Simulation summary

monoclinic hafnium oxide [P2<sub>1</sub>/c], complex of N substituting for O and Si substituting for Hf, charge +3, on the O site with 3 Hf at 2.04 to 2.14 Å, atom: N with 2 O at 1.42 to 1.46 Å, 1 Si at 1.82 Å and 1 Hf at 2.55 Å, part of the defect by HSE06 ΔSCF on r2SCAN geometries (remark: such values missed their lab check) → core-level N 1s binding-energy shift (relative to N on O's site at charge -1) 7.00 eV
clean Ru(0001) surface, N atom (bonded to 2 C and Mo, and to Ru of the surface; one of 3 alike) of intact adsorbed Mo(NMe2)4, adsorbate coverage of 0.99 per nm² by RPBE ΔSCF on r2SCAN+rVV10 geometries (remark: not checked against measurements) → core-level N 1s binding-energy shift (relative to N bonded to 2 C and Mo in gaseous Mo(NMe2)4, after adding the adsorbate-free surface's work function) 0.83 eV
clean Ir(111) surface, N atom (bonded to N) of intact adsorbed N2, adsorbate coverage of 0.98 per nm² by RPBE ΔSCF on r2SCAN+rVV10 geometries (remark: not checked against measurements) → core-level N 1s binding-energy shift (relative to N bonded to N in gaseous N2, after adding the adsorbate-free surface's work function) -5.52 eV
Mo(110) with half a monolayer of O adsorbed at three-fold hollows in a (2×1) pattern, N atom (bonded to C and N, and to Mo of the surface) of intact adsorbed 1,2,4-triazole, adsorbate coverage of 0.89 per nm² by RPBE ΔSCF on r2SCAN+rVV10 geometries (remark: not checked against measurements) → core-level N 1s binding-energy shift (relative to N bonded to C and N in gaseous triazole, after adding the adsorbate-free surface's work function) -0.58 eV
wurtzite GaN [P63mc], Si on Ga's site next to a vacancy of Ga, charge -2, atom: N with 1 Si at 1.69 Å and 2 Ga at 1.89 to 1.90 Å, 1.7 Å from the defect by PBEsol ΔSCF on r2SCAN geometries (remark: such values missed their lab check) → core-level N 1s binding-energy shift (relative to the perfect crystal) -1.49 eV
dehydrated amorphous SiO<sub>2</sub> surface exposing strained silicon atoms and bearing 1.4 free OH groups per square nanometer, N atom (bonded to H and 2 C) of intact adsorbed imidazole, adsorbate coverage of 0.69 per nm² by r2SCAN ΔSCF on r2SCAN+rVV10 geometries (remark: not checked against measurements; one small patch, and a learned potential made the glass; the surface is metastable, as it has a lower form) → core-level N 1s binding-energy shift (relative to N bonded to H and 2 C in gaseous imidazole) 1.80 eV, initial-state part of the N 1s shift (relative to N bonded to H and 2 C in gaseous imidazole) 2.53 eV, final-state (screening) part of the N 1s shift (relative to N bonded to H and 2 C in gaseous imidazole) -0.73 eV
β-silicon nitride [P6<sub>3</sub>/m], complex of Mg substituting for Si and a missing N atom, charge -1, on the N site with 3 Si at 1.73 Å, atom: N with 2 Si at 1.65 to 1.66 Å and 1 Mg at 1.94 Å, 1.9 Å from the defect by HSE06 ΔSCF on r2SCAN geometries (remark: such values missed their lab check) → core-level N 1s binding-energy shift (relative to the same site in the perfect crystal) -2.17 eV, core-level N 1s binding-energy shift (relative to the mean over N's sites in the perfect crystal) -2.07 eV
bare Rh(111), N atom (in C8H24N4Ta; bonded to 2 C and Ta; N-C 1.44 to 1.46 Å, N-Ta 2.04 Å) of reacted Ta(NMe2)5 (split into C8H24N4Ta (on Rh) and C2H6N (on Rh)), coverage 1.01 per nm² by r2SCAN ΔSCF on r2SCAN+rVV10 geometries (remark: not checked against measurements; other products may be lower) → core-level N 1s binding-energy shift (relative to N bonded to 2 C and Ta in gaseous Ta(NMe2)5, the mean over its unlike such atoms, after adding the adsorbate-free surface's work function) 0.21 eV, initial-state part of the N 1s shift (relative to N bonded to 2 C and Ta in gaseous Ta(NMe2)5, the mean over its unlike such atoms, after adding the adsorbate-free surface's work function) 2.19 eV, final-state (screening) part of the N 1s shift (relative to N bonded to 2 C and Ta in gaseous Ta(NMe2)5, the mean over its unlike such atoms, after adding the adsorbate-free surface's work function) -1.98 eV